Simulation summary

According to DFT-r2SCAN, Ca₂Pd₃ZnSi₄ in P-4m2 has a plasma energy ħω_p of 5.34 eV, an rms band velocity at the Fermi level of 7.21 ×10⁵ m/s, a λ × ρ_0 of 12.9 ×10⁻¹⁶ Ω m², a minimum unscreened plasma frequency of 4.13 eV, a maximum Drude plasma frequency of 5.86 eV and a ρλ product along the best axis of 10.8 ×10⁻¹⁶ Ω m².
According to DFT-r2SCAN, Y2Ni3Ga4Al in P-4m2 has a plasma energy ħω_p of 4.68 eV, an rms band velocity at the Fermi level of 5.06 ×10⁵ m/s, a λ × ρ_0 of 12.0 ×10⁻¹⁶ Ω m², a minimum unscreened plasma frequency of 2.73 eV, a maximum Drude plasma frequency of 5.40 eV and a ρλ product along the best axis of 9.09 ×10⁻¹⁶ Ω m².